Simulation summary

gas-phase dissociation WOF4(OMe2) → WOF4 + Me2O | ωB97M-V//ωB97X-D3(BJ) (remark: not checked against measurements) | bond strength (BDE, 0 K): 0.93 eV
the gas-phase dissociation Sn(SiH3) → Sn + SiH3 | CCSD(T)//ωB97X-D3(BJ) (remark: not checked against measurements; an atom's spin-orbit lowering may be too small) | bond strength (BDE, 0 K): 2.11 eV
gas-phase dissociation Hmmp → CH3OCHC(CH3)2OH + H, parent molecule: 1-methoxy-2-methyl-2-propanol | PBE0-D3(BJ)//ωB97X-D3(BJ) (remark: not checked against measurements) | bond strength (BDE, 0 K): 3.90 eV
gas-phase dissociation HfI(NMe2) → Hf(NMe2) + I | CCSD(T)//ωB97X-D3(BJ) (remark: not checked against measurements; includes a large, rough spin-orbit shift) | bond strength (BDE, 0 K): 3.68 eV
C₂F₃I → CFICF + F (gas phase), parent molecule: trifluoroiodoethylene | ωB97M-V//ωB97X-D3(BJ) (remark: not checked against measurements) | bond strength (BDE, 0 K): 5.45 eV
gas-phase dissociation 1,3-C4F6 → C2F3 + C2F3, parent molecule: hexafluoro-1,3-butadiene | B2GP-PLYP-D3(BJ)//ωB97X-D3(BJ) (remark: not checked against measurements) | bond strength (BDE, 0 K): 5.46 eV
the gas-phase dissociation CrO2I2 → CrO2I + I | B2GP-PLYP-D3(BJ)//ωB97X-D3(BJ) (remark: not checked against measurements; the double hybrid and the other functionals disagree; spin-contaminated) | bond strength (BDE, 0 K): 5.37 eV
gas-phase dissociation Ti(NEtMe)3 → Ti(NEtMe)2 + NEtMe | B2GP-PLYP-D3(BJ)//ωB97X-D3(BJ) (remark: not checked against measurements) | bond strength (BDE, 0 K): 3.61 eV
gas-phase dissociation Hf(NMe2)3(OMe) → Hf(NMe2)3 + OCH3 | B2GP-PLYP-D3(BJ)//ωB97X-D3(BJ) (remark: not checked against measurements) | bond strength (BDE, 0 K): 5.36 eV
CaI₂ → CaI + I (gas phase) | B2GP-PLYP-D3(BJ)//ωB97X-D3(BJ) (remark: not checked against measurements) | bond strength (BDE, 0 K): 3.55 eV
gas-phase dissociation HfCpH3 → HfH3 + Cp | ωB97M-V//ωB97X-D3(BJ) (remark: not checked against measurements) | bond strength (BDE, 0 K): 4.99 eV
dissociation of gaseous Pt(OH) into Pt and OH | B2GP-PLYP-D3(BJ)//ωB97X-D3(BJ) (remark: not checked against measurements; a ground state's spin is unsure) | bond strength (BDE, 0 K): 2.99 eV
gas-phase dissociation Zr(iPr)(OMe)3 → Zr(OMe)3 + iPr | ωB97M-V//ωB97X-D3(BJ) (remark: not checked against measurements) | bond strength (BDE, 0 K): 2.66 eV
reaction CuI(g) → Cu(g) + I(g) | r2SCAN-D4//ωB97X-D3(BJ) (remark: not checked against measurements; includes a large, rough spin-orbit shift) | bond strength (BDE, 0 K): 2.84 eV
gas-phase dissociation HfEt(NMe2)3 → Hf(NMe2)3 + C2H5 | PBE0-D3(BJ)//ωB97X-D3(BJ) (remark: not checked against measurements) | bond strength (BDE, 0 K): 3.09 eV
GaCl₂(NH₃) → GaCl(NH₃) + Cl (gas phase) | B2GP-PLYP-D3(BJ)//ωB97X-D3(BJ) (remark: not checked against measurements) | bond strength (BDE, 0 K): 2.55 eV
Rh(PF₃)₂ → Rh(PF₃) + PF₃ (gas phase) | ωB97M-V//ωB97X-D3(BJ) (remark: not checked against measurements) | bond strength (BDE, 0 K): 1.29 eV
RuH(PF₃)₃ → RuH(PF₃)₂ + PF₃ (gas phase) | B2GP-PLYP-D3(BJ)//ωB97X-D3(BJ) (remark: not checked against measurements) | bond strength (BDE, 0 K): 1.82 eV
the gas-phase dissociation Si(iPr)4 → Si(iPr)3 + iPr | r2SCAN-D4//ωB97X-D3(BJ) (remark: not checked against measurements) | bond strength (BDE, 0 K): 3.07 eV
gas-phase dissociation PCl2(OSiMe3) → PCl(OSiMe3) + Cl | B2GP-PLYP-D3(BJ)//ωB97X-D3(BJ) (remark: not checked against measurements) | bond strength (BDE, 0 K): 3.44 eV
LaOCl → LaO + Cl (gas phase) | PBE0-D3(BJ)//ωB97X-D3(BJ) (remark: not checked against measurements) | bond strength (BDE, 0 K): 4.88 eV
the gas-phase dissociation SbEtCl2 → SbEtCl + Cl | B2GP-PLYP-D3(BJ)//ωB97X-D3(BJ) (remark: not checked against measurements) | bond strength (BDE, 0 K): 3.44 eV
the gas-phase dissociation Fe(OH)2 → Fe(OH) + OH | CCSD(T)//ωB97X-D3(BJ) (remark: not checked against measurements; a ground state's spin is unsure) | bond strength (BDE, 0 K): 4.64 eV
the gas-phase dissociation CClBr → CCl + Br | CCSD(T)//ωB97X-D3(BJ) (remark: not checked against measurements) | bond strength (BDE, 0 K): 2.58 eV
reaction ZrI(g) → Zr(g) + I(g) | r2SCAN-D4//ωB97X-D3(BJ) (remark: not checked against measurements; includes a large, rough spin-orbit shift; a ground state's spin is unsure; an atom's spin-orbit lowering may be too small) | bond strength (BDE, 0 K): 3.66 eV
gas-phase dissociation CuCp(CNMe) → CuCp + CNMe, CNMe: methyl isocyanide | ωB97M-V//ωB97X-D3(BJ) (remark: not checked against measurements) | bond strength (BDE, 0 K): 2.01 eV
CoCl₂(NH₂) → CoCl₂ + NH₂ (gas phase) | CCSD(T)//ωB97X-D3(BJ) (remark: not checked against measurements) | bond strength (BDE, 0 K): 1.43 eV
gas-phase dissociation MeCp → C6H6 (SMILES CC1=CC=C[C]1) + H, parent molecule: methylcyclopentadienyl radical | CCSD(T)//ωB97X-D3(BJ) (remark: not checked against measurements) | bond strength (BDE, 0 K): 4.85 eV
the gas-phase dissociation aniline → C6H6N (SMILES [NH]c1ccccc1) + H | CCSD(T)//ωB97X-D3(BJ) (remark: not checked against measurements) | bond strength (BDE, 0 K): 3.88 eV
gas-phase dissociation Mg(iPr)Cl → MgCl + iPr | ωB97M-V//ωB97X-D3(BJ) (remark: not checked against measurements) | bond strength (BDE, 0 K): 2.24 eV
gas-phase dissociation AlMe3(PH3) → AlMe3 + PH3 | ωB97M-V//ωB97X-D3(BJ) (remark: not checked against measurements) | bond strength (BDE, 0 K): 0.37 eV
the gas-phase dissociation ZrCl2(OMe)2 → ZrCl(OMe)2 + Cl | B2GP-PLYP-D3(BJ)//ωB97X-D3(BJ) (remark: not checked against measurements) | bond strength (BDE, 0 K): 5.13 eV